{"formula": "Mn7Pd9", "sg": "I4/mmm", "case": "(101) surface, ending in half a plane of Mn2Pd2 over 2 Pd", "xc": "r2SCAN meta-GGA", "specific surface energy [J/m^2]": 1.9}